First-principles data

Sc3NiC4 (space group Immm) was studied in r2SCAN, where its highest phonon frequency equals 1039 cm-1, its mean phonon frequency equals 409 cm-1, its Debye temperature of the mean phonon frequency equals 784 K, its widest phonon gap equals 286 cm-1, its zero point energy equals 76.0 meV/atom and its isochoric specific heat at 298 K equals 0.601 J/(g K).
edgarbaileyite (Hg$_{6}$Si$_{2}$O$_{7}$) was studied in r2SCAN, where its highest phonon frequency equals 1143 cm-1, its highest longitudinal phonon frequency at gamma equals 1143 cm-1, its mean phonon frequency equals 321 cm-1, its Debye temperature of the mean phonon frequency equals 616 K, its widest phonon gap equals 198 cm-1 and its zero point energy equals 59.7 meV/atom.
Within r2SCAN, Ag$_{3}$LaS$_{3}$ (space group R-3) is found to have a highest phonon frequency of 292 cm-1, a highest longitudinal phonon frequency at gamma of 289 cm-1, a mean phonon frequency of 136 cm-1, a Debye temperature of the mean phonon frequency of 260 K, a widest phonon gap of 33 cm-1 and a zero point energy of 25.2 meV/atom.
Within r2SCAN, Mn$_{2}$MgS$_{4}$ (space group P2/m) is found to have a highest phonon frequency of 382 cm-1, a highest longitudinal phonon frequency at gamma of 382 cm-1, a mean phonon frequency of 220 cm-1, a Debye temperature of the mean phonon frequency of 422 K, a widest phonon gap of 0 cm-1 and a zero point energy of 40.9 meV/atom.
Within r²SCAN+U, SrCo$_{3}$P$_{4}$O$_{14}$ (space group P2$_{1}$/c) is found to have a highest phonon frequency of 1224 cm-1, a highest longitudinal phonon frequency at gamma of 1224 cm-1, a mean phonon frequency of 482 cm-1, a Debye temperature of the mean phonon frequency of 925 K, a widest phonon gap of 166 cm-1 and a zero point energy of 89.7 meV/atom.
Ga$_{3}$Ni$_{2}$ (space group P-3m1) was studied in r2SCAN, where its highest phonon frequency equals 286 cm-1, its mean phonon frequency equals 177 cm-1, its Debye temperature of the mean phonon frequency equals 339 K, its widest phonon gap equals 0 cm-1, its zero point energy equals 32.8 meV/atom and its isochoric specific heat at 298 K equals 0.357 J/(g K).
Within r2SCAN, VSrO$_{3}$Cl (space group Pnma) is found to have a highest phonon frequency of 1041 cm-1, a highest longitudinal phonon frequency at gamma of 1041 cm-1, a mean phonon frequency of 329 cm-1, a Debye temperature of the mean phonon frequency of 630 K, a widest phonon gap of 221 cm-1 and a zero point energy of 61.1 meV/atom.
Within r2SCAN, Na$_{2}$DyWO$_{8}$P (space group Ibca) is found to have a highest phonon frequency of 1153 cm-1.